formula	case	method	remark	initial-state O 1s binding-energy shift (relative to its element's mean in the defect-free film) [eV]	initial-state O 1s binding-energy shift (relative to the same atom without the defect) [eV]
InGaZnO₄ (amorphous, low density, 5.53 g/cm³)	O atom (bonded to 1 In, 2 Ga and 1 Zn; 3.93 Å from the defect) at interstitial H (charge +1; as a hydroxyl; nearest metals Zn at 2.6 Å, In at 2.7 Å, In at 2.8 Å, Ga at 3.2 Å and Ga at 3.2 Å)	r²SCAN	not checked against measurements; a learned potential made the glass; includes a lasting rearrangement of the glass; without the cell's charged background, about 0.2 eV higher per unit of positive charge; with the core hole its sign may differ	0.56	0.05